Calculated properties

HSE06-D3(BJ)//r2SCAN+rVV10 run on non-crystalline SiO2 with 4.1 surface OH groups per square nanometer, reaction O-H* + SiH3(nBu) → O-SiH2(nBu)* + H2 (SiH3(nBu) = butylsilane), 1.45 nm² periodic slab model (remark: not checked against measurements; one patch of a glass that a learned potential made; the slab has a lower form) finished: energy of the adsorbed products relative to the separated reactants = -1.40 eV, energy of the separated products relative to the separated reactants = -1.35 eV, desorption energy E_des of the gas-phase product = 0.05 eV
scalar-relativistic ωB97M-V run on isolated neutral Na–Bi diatomic system, lowest-energy state found, with respect to the isolated atoms (remark: not checked against measurements; lacks spin-orbit coupling, which matters here) finished: interaction potential at an internuclear distance of 0.9 Å = 191.4 eV, interaction potential at an internuclear distance of 1 Å = 122.4 eV, interaction potential at an internuclear distance of 1.1 Å = 79.06 eV, interaction potential at an internuclear distance of 1.2 Å = 51.93 eV, interaction potential at an internuclear distance of 1.3 Å = 34.79 eV, interaction potential at an internuclear distance of 1.4 Å = 23.75 eV
rev-vdW-DF2 run on SiHF2 adsorbed on Si-terminated NiSi2(111) (remark: this method missed its lab check) finished: ΔE_form with HF, SiH4 and H2 gases as the energy reference = -3.03 eV
RPA@PBEsol//r2SCAN+rVV10 run on NH3 adsorbed on bare β-Si3N4(0001), coverage 0.67 per nm², intact (remark: not checked against measurements; the surface is metastable, as it has a lower form) finished: ΔE_ads (negative means binding) = -2.72 eV
r2SCAN-D4//ωB97X-D3(BJ) run on gas-phase dissociative ionization e⁻ + AlH2(OMe) → AlH(OMe)⁺ + H + 2 e⁻ (remark: not checked against measurements) finished: thermodynamic threshold energy at 0 K = 10.40 eV
ωB97M-V//ωB97X-D3(BJ) run on gas-phase negative ion formation via e⁻ + TeO2Br → TeOBr + O⁻ (remark: not checked against measurements) finished: thermodynamic threshold energy at 0 K = 0.81 eV
HSE06 on r2SCAN+rVV10 geometries run on Hf in place of Al at the 180° domain wall on (21-30) in wurtzite AlN, an IDB* with a kink every 2½ cells, whose step moves those kinks, at +4% biaxial strain across the polar axis, charge +1, one defect per 83 Å² of wall (remark: not checked against measurements; uncorrected for its images' field, which can attract the wall) finished: easier-direction activation barrier for a domain-wall step across the defect = 0.431 eV, energy barrier for the DW to step through the point defect, hard direction of motion = 0.436 eV, overall barrier to wall passage through the defect, lower-barrier direction = 0.800 eV, ΔE_barrier for the DW to pass the defect, overall, harder direction = 0.811 eV
RPBE ΔSCF on r2SCAN+rVV10 geometries run on Ni(100) (clean surface), surface Ni atom (bonded to 12 Ni; 1.7 Å below the surface's top heavy atom; one of 16 alike) (remark: about the mean of a spin-split line) finished: Ni 2p3/2 CLS relative to the substrate component = 0.03 eV